Simulation summary

Compound & Case & Theory & Remark & Theoretical lowest in-gap impurity band centre, E − E$_{VBM}$ [eV] & Theoretical onset of the lowest impurity band in the gap relative to E$_{VBM}$ [eV] & Theoretical top of the lowest impurity band in the gap above the valence band edge [eV] & Occupation of the lowest impurity band in the band gap [%] & Share on Sb of the lowest impurity band in the gap [%] & Share on Sb's neighbours of the lowest impurity band in the gap [%] \\
\hline
P63mc GaN containing 1.2×10²¹ cm⁻³ of Sb_N substitutional defects (2.78% of N sites) & periodic array of neutral dopants, at the undoped r2SCAN lattice, no spin-orbit coupling & TASK on r²SCAN geometries & not checked against measurements & 0.74 & 0.43 & 1.36 & 100 & 38 & 18 \\